First-principles data

formula, space group, method, mixing energy relative to AuSnSb and CuSnSb in the F4̄3m structure [meV per atom]
cubic AuCu₃Sb₄Sn₄, #215, AM05, 8.272
CuAuSn2Sb2, P-4m2, AM05, 9.673